Simulation summary

vdW-DF-C09 run on MgYTl [P-62m], (10-10) surface, 19.4 Å film finished: work function = 2.9 eV
rev-vdW-DF2 run on CoNi2Al4 [R-3m], (0001) surface, 6.5 Å film finished: work function = 4.6 eV
DFT (r2SCAN) run on PdZrAs2 (100) [P4/nmm], film thickness 9.7 Å finished: work function = 4.5 eV
HISS run on Pd8Cu (110) [I4/mmm], film thickness 11.5 Å finished: work function = 5.2 eV
HSE03 run on Sc5GeTe4 (100) [I4/m], film thickness 13.7 Å finished: work function = 3.1 eV
DFT-PBEsol run on Ti3FeIr2 (110) [P4/mmm], film thickness 6.2 Å finished: work function = 4.4 eV
DFT-PBEsol run on selenium (001) [Cmcm], film thickness 11.3 Å finished: work function = 4.8 eV [observed: Se (grey, P3121): work function = 5.9 eV]
HSEsol run on Rh4Ni (110) [I4/m], film thickness 12.5 Å finished: work function = 4.8 eV
rMS-RPBEl run on Ti2FeIr [Fm-3m], (110) surface, 6.4 Å film (remark: doubtful) finished: work function = 4.3 eV
DFT-PBEsol run on SrPd2P4 (100) [I4/mmm], film thickness 13.8 Å (remark: doubtful) finished: work function = 4.3 eV
DFT (r2SCAN) run on SrPt2As2 (001) [P2_1/c], film thickness 13.3 Å finished: work function = 3.9 eV
DFT (r2SCAN) run on SrMnRhGe2 (100) [I-4m2], film thickness 8.2 Å finished: work function = 3.6 eV
N12 run on LaAuAs (11-20) [P6_3/mmc], film thickness 4.4 Å finished: work function = 3.6 eV
optPBE-vdW run on Ba2AuO4 [I4/mmm], (001) surface, 12.9 Å film finished: work function = 3.4 eV
DFT (LDA) run on NiV2Se4 [C2/m], (010) surface, 5.0 Å film finished: work function = 5.2 eV
hybrid DFT (HSE06) run on Y5SiSe5 (100) [C2/m], film thickness 6.1 Å finished: work function = 3.5 eV